DFT results

CsMnSe₂ (C2/c, monoclinic) by r2SCAN+rVV10 -> total magnetic moment per atom 0.00 μ_B/atom
ZnMo2O4 (Fd-3m) by r2SCAN+U -> modulus of rigidity (G) 42 GPa, Young's modulus E 116 GPa